CsI2F (P4/mmm)
functional: PBEsol
hole effective mass mh* harmonically averaged over directions: 1.240 m_e